Computed values

compound, space group, case, method, remark, ¹⁴N nuclear quadrupole coupling constant [MHz], Voronoi spin population of the atom [electrons]
wurtzite GaN, P63mc, "Co on Ga's site, charge +1, spin 5/2, about C3v symmetry, nucleus: N with 1 Co at 1.91 Å and 3 Ga at 1.98 to 1.99 Å, 1.91 Å from the atom with the most spin, mean of 3 alike", r²SCAN on HSE06 geometries, -, -0.08, 0.354
wurtzite aluminum nitride, -, "magnesium substitutional on aluminum complexed with an yttrium substitutional on aluminum, charge +1, spin 1, about C1 symmetry, nucleus: N with 3 Al at 1.90 to 1.94 Å and 1 Mg at 2.11 Å, 3.09 Å from the atom with the most spin", r²SCAN on HSE06 geometries, -, 4.46, 0.589
BN, F-43m, "O on N's site next to a vacancy of B, charge +1, spin 3/2, about C3v symmetry, nucleus: N with 4 B at 1.56 to 1.57 Å, 2.41 Å from the atom with the most spin, mean of 6 alike", r²SCAN on HSE06 geometries, a state with opposed spins is lower; not HSE06's ground state, 0.39, 0.053